Crystal  Symmetry  Method  Result
HfNbS2Te2  P2/m, no. 10  rVV10  near-Fermi-level density of states (DOS, window half-width ≈ 0.2 eV) 0.567 states/eV per atom; VRH shear modulus G 21.60 GPa; E_VRH 54.00 GPa; Poisson's ratio (Hill) 0.250
Sr2MgIn2  P4/mbm  DFT-r2SCAN  lattice constant a 8.010 Å; unit-cell edge length c 5.209 Å